Crystal & Space group & Theory & Result \\
\hline
Hf$_{2}$CN$_{4}$ & P$\bar{3}$m1 & DFT (LDA) & calculated E$_{g}$ 2.47 eV \\
Ge$_{3}$H$_{12}$GaN & R3m & r2SCAN+D3(BJ) & softest optical mode frequency at q = 0 (negative if unstable) -57.81 cm⁻¹ \\
Cd3HgSeTe3 & R3m & PET-OMAD-S (machine-learned potential) & formation energy from the elements -0.34 eV per atom \\
ZrHf$_{3}$C$_{2}$N$_{2}$ & Pmm2 & DFT-PBEsol & cell volume per atom 12.0 Å3/atom \\